Computed values

Calculations on scheelite-type SrMoO4 (I41/a) with HSE06 yield a calculated band-gap energy of 5.25 eV.
With HSE06+D3, we obtain for Ca2Al2Se5 (P-3m1) a calculated band-gap energy of 1.71 eV.
With PBEsol+DMFT, we obtain for Co4Rh (I4/m, #87) (biaxially strained by +1% in the (001) plane) a calculated band-gap energy of 0.00 eV.
Calculations on Ca4PCl5 (C2/m, #12) with DD-PBE0 yield a calculated band-gap energy of 3.90 eV.
With HISS, we obtain for LaBiO2Se (I4mm) a calculated band-gap energy of 2.58 eV.
Calculations on Ni9GaGe2 (P-3m1) with HISS yield a calculated band-gap energy of 0.00 eV.
Calculations on beta-TaNO (biaxially strained by -1% in the (001) plane) with PBEsol yield a calculated band-gap energy of 1.87 eV. Measurements on unstrained TaNO (P21/c) find a band gap of 2.5 eV.
With HSE06, we obtain for In2SSe2 (Cc, #9) a calculated band-gap energy of 1.95 eV.
Calculations on Cs2PdF6 (P-3m1, #164) (under 10 GPa) with LDA yield a calculated band-gap energy of 2.03 eV.
Calculations on Hf2Au3Rh (P4mm, #99) with HSE06 yield a calculated band-gap energy of 0.00 eV.
With r2SCAN0, we obtain for AgCuHgGeSe4 (I-4, #82) a calculated band-gap energy of 1.18 eV.
Calculations on SrAl2S4 (I422, #97) (biaxially strained by -1.6% in the (110) plane) with r2SCAN+D3(BJ) yield a calculated band-gap energy of 4.31 eV.